Computed values

H-terminated Si(110) (one H per top-layer Si atom), reaction Si-H* + Hf(NEtMe)4 → Si-Hf(NEtMe)3* + HNEtMe (Hf(NEtMe)4 = tetrakis(ethylmethylamido)hafnium), A = 1.25 nm² per cell by r2SCAN+rVV10 (remark: this method missed its lab check on barriers; a higher saddle may lie on the way; crowded by its periodic images) => activation barrier relative to the adsorbed state 0.72 eV
bare Co(0001), reaction Ru(chd)(CO)3 → C9H7O3Ru* + H* (by C-H scission; Ru(chd)(CO)3 = tricarbonyl(1,3-cyclohexadiene)ruthenium), 0.84 nm² cell by r2SCAN+rVV10 (remark: this method missed its lab check on barriers; a higher saddle may lie on the way; a lower path may exist) => activation barrier relative to the adsorbed state 0.54 eV, ETS relative to the separated reactants -2.29 eV
Ge(100)-(2×1), with one H on each dimer atom, reaction MoCl5 → MoCl4* + Cl*, 1.28 nm² cell by optB88-vdW//r2SCAN+rVV10 (remark: r2SCAN+rVV10 missed its lab check on barriers; a lower path may exist; an electron probably moves on adsorption) => activation barrier relative to the adsorbed state 1.07 eV
clean (100)-oriented TiN surface, reaction [C6H6N]* + Si2Cl6 → Cl* + [C6H6N]Si(SiCl3)Cl2 at a full inhibitor layer of aniline (bound by aniline → C6H6N* + ½ H2; 4.5 per nm²), A = 1.78 nm² per cell by rev-vdW-DF2//r2SCAN+rVV10 (remark: not checked against measurements; a higher saddle may lie on the way; its electronic state is in doubt) => activation barrier relative to the adsorbed state 2.72 eV
clean Cu(111), reaction CoCp(CO)2 → C7H4CoO2* + H* (by C-H scission; CoCp(CO)2 = dicarbonyl(cyclopentadienyl)cobalt), A = 0.88 nm² per cell by optB88-vdW//r2SCAN+rVV10 (remark: r2SCAN+rVV10 missed its lab check on barriers; a structure isn't fully relaxed) => activation barrier relative to the adsorbed state 1.41 eV
amorphous Si3N4 with 4.3 NH2 and 4.3 NH per nm², carrying the product of N-H* + Ru(dmpd)2 → N-Ru(dmpd)* + Hdmpd, reaction Ru(dmpd)* + H2 → RuH(dmpd)* + H* (with that H on an atom that held the fragment), A = 1.16 nm² per cell by rev-vdW-DF2//r2SCAN+rVV10 (remark: not checked against measurements; its edge-sharing tetrahedra may be unusually reactive; one patch of a glass that a learned potential made; the precursor's own reaction is doubtful; the slab has a lower form) => activation barrier relative to the adsorbed state 0.53 eV, ETS relative to the separated reactants 0.43 eV, reaction energy from the separated reactants to the adsorbed products -0.23 eV
dimerized (100) face of Si0.5Ge0.5 (2×1 reconstruction, every dimer atom singly H-terminated), reaction Ge-H* + MoCl5 → Ge-Cl* + MoHCl4, A = 1.22 nm² per cell by HSE06-D3(BJ)//r2SCAN+rVV10 (remark: r2SCAN+rVV10 missed its lab check on barriers; one random arrangement of the alloy) => activation barrier relative to the adsorbed state 0.62 eV, ETS relative to the separated reactants -0.46 eV
hydroxylated monoclinic ZrO2(-111), with 4.5 bridging OH per nm², carrying the product of O-H* + Ru(dmpd)2 → O-Ru(dmpd)* + Hdmpd, reaction Ru(dmpd)* + H2 → RuH* + Hdmpd, A = 1.33 nm² per cell by HSE06-D3(BJ)//r2SCAN+rVV10 (remark: not checked against measurements; includes a rearrangement of the surface; the precursor's own reaction is doubtful) => activation barrier relative to the adsorbed state 0.97 eV
Cu2O(100) with 5.6 bridging OH per nm² (a model of copper's native oxide), carrying the product of Ru(C6H6)(chd) → C12H13Ru* + H* (by C-H scission, and then H2O leaves to the gas, taking the surface's OH with it), reaction Ru(chd)(C6H5)* + H2 → RuH(C6H5)(chd·H)*, A = 1.43 nm² per cell by r2SCAN+rVV10 (remark: not checked against measurements; a barrierless path may exist; a lower path may exist; the precursor's own reaction is doubtful) => activation barrier relative to the adsorbed state 1.59 eV, ETS relative to the separated reactants 1.49 eV
GaN(0001) with a mixed 3:1 OH:H2O termination, one group on every top Ga atom, reaction O-H* + Ru(tmm)(CO)3 → O-Ru(CO)3(tmm·H)* (Ru(tmm)(CO)3 = tricarbonyl(trimethylenemethane)ruthenium), A = 1.05 nm² per cell by r2SCAN+rVV10 (remark: this method missed its lab check on barriers; other bonds change too; the polar slab has an unscreened field; the slab has a lower form) => activation barrier relative to the adsorbed state 1.30 eV, ETS relative to the separated reactants 0.77 eV
hydroxyl-covered hexagonal La2O3(0001) (OH coverage 10.0 nm⁻²), reaction MoCl5 → MoCl4* + Cl*, A = 1.20 nm² per cell by rev-vdW-DF2//r2SCAN+rVV10 (remark: r2SCAN+rVV10 missed its lab check on barriers; a higher saddle may lie on the way; a lower path may exist; includes a rearrangement of the surface; other bonds change too; the slab has a lower form; the surface has many forms, and lower ones may exist) => activation barrier relative to the adsorbed state 0.34 eV
clean (110)-oriented NiAl surface, reaction Hf(MeCp)2Me(OMe) → Hf(MeCp)2(OMe)* + Me* (Hf(MeCp)2Me(OMe) = methoxo(methyl)bis(methylcyclopentadienyl)hafnium), A = 0.92 nm² per cell by r2SCAN+rVV10 (remark: this method missed its lab check on barriers) => activation barrier relative to the adsorbed state 1.25 eV, ETS relative to the separated reactants 0.08 eV
fluorine-functionalized amorphous Al2O3 at a coverage of 7.2 F/nm², reaction Hf(NEtMe)4 → Hf(NEtMe)3* + NEtMe* (Hf(NEtMe)4 = tetrakis(ethylmethylamido)hafnium), A = 2.22 nm² per cell by optB88-vdW//r2SCAN+rVV10 (remark: r2SCAN+rVV10 missed its lab check on barriers; includes a rearrangement of the surface; one patch of a glass that a learned potential made; the slab has a lower form) => activation barrier relative to the adsorbed state 0.83 eV
amorphous Ta2O5 with 4.7 OH per nm², reaction MoCp2H2 → MoH(C5H5)2* + H* (MoCp2H2 = bis(cyclopentadienyl)dihydridomolybdenum), 1.27 nm² cell by ωB97M-V//r2SCAN+rVV10 (remark: r2SCAN+rVV10 missed its lab check on barriers; one patch of a glass that a learned potential made; the slab has a lower form) => activation barrier relative to the adsorbed state 1.95 eV, ETS relative to the separated reactants 0.46 eV
Mo native oxide, modeled as a-MoO3 with 4.1 OH/nm², reaction C2H5O* + H2O → EtOH + OH* at a full inhibitor layer of ethanol (bound by EtOH + OH* → C2H5O* + H2O; 3.4 per nm²), A = 1.46 nm² per cell by ωB97M-V//r2SCAN+rVV10 (remark: r2SCAN+rVV10 missed its lab check on layers' densities and losses; one patch of a glass that a learned potential made) => activation barrier relative to the adsorbed state 0.83 eV, ETS relative to the separated reactants 0.43 eV, ΔEr for non-interacting reactants going to non-interacting products 0.20 eV
clean Ru(0001), reaction Hf(NEtMe)4 → Hf(NEtMe)3* + NEtMe* (Hf(NEtMe)4 = tetrakis(ethylmethylamido)hafnium) at a full inhibitor layer of pyridine (bound by pyridine → pyridine*; 2.5 per nm²), A = 1.57 nm² per cell by r2SCAN+rVV10 (remark: not checked against measurements; an unconfirmed saddle; the inhibitors move aside, over an unknown barrier) => activation barrier relative to the adsorbed state 1.35 eV
hydroxylated wurtzite ZnO(0001), with 5.6 bridging OH per nm², reaction O-H* + HfCp(NMe2)3 → O-Hf(C5H5)(NMe2)2* + HNMe2 (HfCp(NMe2)3 = (cyclopentadienyl)tris(dimethylamido)hafnium), 1.08 nm² cell by HSE06-D3(BJ)//r2SCAN+rVV10 (remark: r2SCAN+rVV10 missed its lab check on barriers; a lower path may exist; a lower, reacted state exists; includes a rearrangement of the surface; other bonds change too; the adsorbed molecule has a nearly broken bond; the polar slab has an unscreened field) => activation barrier relative to the adsorbed state 0.14 eV
OH-covered m-HfO2(-111) (terminal hydroxyls: 2.3 nm⁻², bridging hydroxyls: 2.3 nm⁻²), reaction Ru(tmm)(CO)3 → RuC7H6O3* (in which the surface's O-H bond parts; Ru(tmm)(CO)3 = tricarbonyl(trimethylenemethane)ruthenium), A = 1.31 nm² per cell by ωB97M-V//r2SCAN+rVV10 (remark: r2SCAN+rVV10 missed its lab check on barriers) => activation barrier relative to the adsorbed state 0.85 eV, ETS relative to the separated reactants -0.09 eV
bare Si-Co-Si-terminated CoSi2(111) surface, reaction Mo(CO)6 → Mo(CO)5* + CO*, A = 1.10 nm² per cell by optB88-vdW//r2SCAN+rVV10 (remark: r2SCAN+rVV10 missed its lab check on barriers; a higher saddle may lie on the way; a lower, reacted state exists; includes a rearrangement of the surface; other bonds change too; the adsorbed molecule has a nearly broken bond) => activation barrier relative to the adsorbed state 0.19 eV
non-crystalline RuO2 skin on Ru(0001) carrying 3.8 OH groups per nm² (native oxide of ruthenium, modelled), reaction Ti(NMe2)4 → Ti(NMe2)3* + NMe2* (Ti(NMe2)4 = tetrakis(dimethylamido)titanium), A = 1.57 nm² per cell by RPBE//r2SCAN+rVV10 (remark: r2SCAN+rVV10 missed its lab check on barriers; includes a change of the surface's moments; includes a rearrangement of the surface; its electronic state is in doubt; one patch of a glass that a learned potential made; other bonds change too) => activation barrier relative to the adsorbed state 2.18 eV
clean W(110), reaction MoO2Br2 → MoO2Br* + Br*, A = 1.13 nm² per cell by optB88-vdW//r2SCAN+rVV10 (remark: r2SCAN+rVV10 missed its lab check on barriers; a higher saddle may lie on the way; a lower, reacted state exists; the saddle may be that of another motion) => activation barrier relative to the adsorbed state -0.03 eV
wurtzite CoO(0001) with 5.7 bridging OH per nm² (a model of native cobalt oxide), reaction Mo(cht)(CO)3 → Mo(cht)(CO)2* + CO (Mo(cht)(CO)3 = tricarbonyl(cycloheptatriene)molybdenum), A = 1.40 nm² per cell by rev-vdW-DF2//r2SCAN+rVV10 (remark: r2SCAN+rVV10 missed its lab check on barriers; an approximate top, which may be no true saddle; includes a rearrangement of the surface; the adsorbed molecule has a nearly broken bond; the saddle may be that of another motion; this method nearly closes the oxide's gap) => activation barrier relative to the adsorbed state 0.61 eV
clean distorted cubic-phase TaN(100), reaction C2H3O2* → C2H3O* + O* at a full inhibitor layer of acetic acid (bound by AcOH → C2H3O2* + ½ H2; 5.2 per nm²), A = 1.54 nm² per cell by rev-vdW-DF2//r2SCAN+rVV10 (remark: r2SCAN+rVV10 missed its lab check on layers' densities and losses; a structure isn't fully relaxed; the ideal slab's distortion is peculiar to this cell) => activation energy (E_act) 2.14 eV
clean Rh(111), reaction C4H9S* → C4H9* + S* at a full inhibitor layer of butanethiol (bound by BuSH → C4H9S* + ½ H2; 7.0 per nm²), A = 0.99 nm² per cell by rev-vdW-DF2//r2SCAN+rVV10 (remark: r2SCAN+rVV10 missed its lab check on layers' densities and losses; a lower path may exist; its electronic state is in doubt; r2SCAN+rVV10's magnetism here may be an artefact) => activation energy (E_act) 1.39 eV
clean Mo(110), reaction MoO2Cl2 → MoO2Cl2* (between the inhibitors) at a full inhibitor layer of CF3C2H4SH (bound by CF3C2H4SH → C3H4SF3* + ½ H2; 5.9 per nm²), A = 1.54 nm² per cell by rev-vdW-DF2//r2SCAN+rVV10 (remark: not checked against measurements; its electronic state is in doubt; the inhibitors move aside, over an unknown barrier; the top may be a constrained point on the way into the layer) => activation barrier relative to the adsorbed state 3.42 eV
amorphous WO3 with 4.1 OH/nm² (model of the native oxide on W), reaction O-H* + Mo(MeCp)(CO)2(NO) → O-Mo(CO)2(NO)* + MeCpH (Mo(MeCp)(CO)2(NO) = dicarbonyl(methylcyclopentadienyl)(nitrosyl)molybdenum), A = 1.46 nm² per cell by r2SCAN+rVV10 (remark: this method missed its lab check on barriers; a lower path may exist; one patch of a glass that a learned potential made) => activation barrier relative to the adsorbed state 0.92 eV, ETS relative to the separated reactants 0.05 eV
amorphous TiO2 surface with an OH density of 4.1 nm⁻² and chemisorbed O-Mo(PhEt)(PhEt·H)* formed when Mo(PhEt)2 reacts at O-H* with H transferred to one ethylbenzene ligand, reaction Mo(PhEt)(PhEt·H)* + H2 → MoH(PhEt)* + PhEt·H2, A = 1.46 nm² per cell by r2SCAN+rVV10 (remark: not checked against measurements; a lower path may exist; one patch of a glass that a learned potential made; other bonds change too; the precursor's own reaction is doubtful) => activation barrier relative to the adsorbed state 0.78 eV, ETS relative to the separated reactants 0.69 eV